DFT results

According to r2SCAN, a dilute Nb solute in monoclinic Hf<sub>6</sub>C<sub>5</sub>N [#12] has a heat of solution of niobium on the hafnium sublattice of -1.20 eV, an enthalpy of solution of Nb substituting for Hf at the solubility limit of 0.13 eV and a volume change per Nb atom substituting for Hf of -2.7 Å3.